DFT results

CsYCd2Te4 [C2/m, No. 12] by G0W0 with spin-orbit coupling -> theoretical E_gap 2.73 eV